Crystal; Symmetry; System; Theory; Remark; Result
Sr3MoO6; P21/c; electrons as charge carriers; r2SCAN + spin-orbit coupling; -; "Seebeck coefficient at 900 K (doping 1e+18 per cm³) -754 μV/K; Seebeck coefficient at 900 K (doping 1e+19 per cm³) -556 μV/K; Seebeck coefficient at 900 K (doping 1e+20 per cm³) -359 μV/K; Seebeck coefficient at 900 K (doping 1e+21 per cm³) -172 μV/K"
InSb3S6; P21/m; p-type conduction; r2SCAN + spin-orbit coupling; The undoped crystal's own electrons and holes change the coefficient by 10 μV/K or more up to 10¹⁸ per cm³ at 900 K, and the second set's often at heavier doping and lower temperature too. Those values hang on the gap, and on giving electrons and holes the same relaxation time. r2SCAN usually makes a gap too narrow. HSE06 gives these bands a gap of 1.72 eV; "Seebeck coefficient at 900 K (doping 1e+18 per cm³) 704 μV/K; Seebeck coefficient at 900 K (doping 1e+19 per cm³) 532 μV/K; Seebeck coefficient at 900 K (doping 1e+20 per cm³) 335 μV/K; Seebeck coefficient at 900 K (doping 1e+21 per cm³) 145 μV/K"
monoclinic arsenic triselenide; P21/c; p-type conduction; HSE06 + spin-orbit coupling; -; "Seebeck coefficient at 900 K (doping 1e+18 per cm³) 695 μV/K; Seebeck coefficient at 900 K (doping 1e+19 per cm³) 496 μV/K; Seebeck coefficient at 900 K (doping 1e+20 per cm³) 300 μV/K; Seebeck coefficient at 900 K (doping 1e+21 per cm³) 122 μV/K"
Rb3(B12H12)Br; R-3m; electrons as charge carriers; r2SCAN + spin-orbit coupling; -; "Seebeck coefficient at 900 K (doping 1e+18 per cm³) -531 μV/K; Seebeck coefficient at 900 K (doping 1e+19 per cm³) -335 μV/K; Seebeck coefficient at 900 K (doping 1e+20 per cm³) -156 μV/K"
Ag6SiO4(SO4); I41/amd; electrons; HSE06 + spin-orbit coupling; -; "Seebeck coefficient at 900 K (doping 1e+18 per cm³) -512 μV/K; Seebeck coefficient at 900 K (doping 1e+19 per cm³) -380 μV/K; Seebeck coefficient at 900 K (doping 1e+20 per cm³) -193 μV/K; Seebeck coefficient at 900 K (doping 1e+21 per cm³) -58 μV/K"
BaSrMgWO6; F-43m; electrons; r2SCAN + spin-orbit coupling; -; "Seebeck coefficient at 900 K (doping 1e+18 per cm³) -795 μV/K; Seebeck coefficient at 900 K (doping 1e+19 per cm³) -597 μV/K; Seebeck coefficient at 900 K (doping 1e+20 per cm³) -399 μV/K; Seebeck coefficient at 900 K (doping 1e+21 per cm³) -204 μV/K"
InSbS; C2/m; p-type conduction; HSE06 + spin-orbit coupling; -; "Seebeck coefficient at 900 K (doping 1e+18 per cm³) 620 μV/K; Seebeck coefficient at 900 K (doping 1e+19 per cm³) 422 μV/K; Seebeck coefficient at 900 K (doping 1e+20 per cm³) 231 μV/K; Seebeck coefficient at 900 K (doping 1e+21 per cm³) 86 μV/K"
Ba2ZnS3; Pnma; electrons; HSE06 + spin-orbit coupling; -; "Seebeck coefficient at 900 K (doping 1e+18 per cm³) -583 μV/K; Seebeck coefficient at 900 K (doping 1e+19 per cm³) -386 μV/K; Seebeck coefficient at 900 K (doping 1e+20 per cm³) -197 μV/K; Seebeck coefficient at 900 K (doping 1e+21 per cm³) -69 μV/K"
C4H14O6P2Sn; P21/c; holes; r2SCAN + spin-orbit coupling; The holes are so heavy that they may hop rather than move in bands, which the calculation assumes; "Seebeck coefficient at 900 K (doping 1e+18 per cm³) 778 μV/K; Seebeck coefficient at 900 K (doping 1e+19 per cm³) 580 μV/K; Seebeck coefficient at 900 K (doping 1e+20 per cm³) 381 μV/K; Seebeck coefficient at 900 K (doping 1e+21 per cm³) 179 μV/K"
Zn4Te3Se; P-43m; p-type conduction; HSE06 + spin-orbit coupling; -; "Seebeck coefficient at 900 K (doping 1e+18 per cm³) 616 μV/K; Seebeck coefficient at 900 K (doping 1e+19 per cm³) 418 μV/K; Seebeck coefficient at 900 K (doping 1e+20 per cm³) 229 μV/K; Seebeck coefficient at 900 K (doping 1e+21 per cm³) 91 μV/K"
BaSr3Zr4O12; Pm; p-type conduction; HSE06 + spin-orbit coupling; -; "Seebeck coefficient at 900 K (doping 1e+18 per cm³) 873 μV/K; Seebeck coefficient at 900 K (doping 1e+19 per cm³) 675 μV/K; Seebeck coefficient at 900 K (doping 1e+20 per cm³) 476 μV/K; Seebeck coefficient at 900 K (doping 1e+21 per cm³) 279 μV/K"
MoCr2Si6; C222; electrons; r2SCAN + spin-orbit coupling; The undoped crystal's own electrons and holes change the coefficient by 10 μV/K or more up to 10¹⁹ per cm³ at 600 K and up to 10²⁰ at 900 K, and the second set's often at heavier doping and lower temperature too. Those values, of which some even have their sign reversed, hang on the gap, and on giving electrons and holes the same relaxation time. HSE06 gives these bands a gap of 1.10 eV; "Seebeck coefficient at 900 K (doping 1e+18 per cm³) 75 μV/K; Seebeck coefficient at 900 K (doping 1e+19 per cm³) 15 μV/K; Seebeck coefficient at 900 K (doping 1e+20 per cm³) -274 μV/K; Seebeck coefficient at 900 K (doping 1e+21 per cm³) -189 μV/K"
SrNbVO6; P3; electrons as charge carriers; r2SCAN + spin-orbit coupling; The electrons are so heavy that they may hop rather than move in bands, which the calculation assumes; "Seebeck coefficient at 900 K (doping 1e+18 per cm³) -894 μV/K; Seebeck coefficient at 900 K (doping 1e+19 per cm³) -695 μV/K; Seebeck coefficient at 900 K (doping 1e+20 per cm³) -497 μV/K; Seebeck coefficient at 900 K (doping 1e+21 per cm³) -298 μV/K"
La3YSc4O12; Pm; electrons as charge carriers; r2SCAN + spin-orbit coupling; -; "Seebeck coefficient at 900 K (doping 1e+18 per cm³) -732 μV/K; Seebeck coefficient at 900 K (doping 1e+19 per cm³) -534 μV/K; Seebeck coefficient at 900 K (doping 1e+20 per cm³) -338 μV/K; Seebeck coefficient at 900 K (doping 1e+21 per cm³) -155 μV/K"
indium(III) selenide (In2Se3); P-3m1; electrons as charge carriers; r2SCAN + spin-orbit coupling; The undoped crystal's own electrons and holes change the coefficient by 10 μV/K or more up to 10¹⁸ per cm³ at 300 K, up to 10¹⁹ at 600 K and up to 10²⁰ at 900 K, and the second set's often at heavier doping and lower temperature too. Those values hang on the gap, and on giving electrons and holes the same relaxation time. r2SCAN usually makes a gap too narrow. HSE06 gives these bands a gap of 0.60 eV; "Seebeck coefficient at 900 K (doping 1e+18 per cm³) -93 μV/K; Seebeck coefficient at 900 K (doping 1e+19 per cm³) -112 μV/K; Seebeck coefficient at 900 K (doping 1e+20 per cm³) -159 μV/K; Seebeck coefficient at 900 K (doping 1e+21 per cm³) -60 μV/K"
K2B2S7; C2/c; holes; r2SCAN + spin-orbit coupling; -; "Seebeck coefficient at 900 K (doping 1e+18 per cm³) 766 μV/K; Seebeck coefficient at 900 K (doping 1e+19 per cm³) 568 μV/K; Seebeck coefficient at 900 K (doping 1e+20 per cm³) 371 μV/K; Seebeck coefficient at 900 K (doping 1e+21 per cm³) 181 μV/K"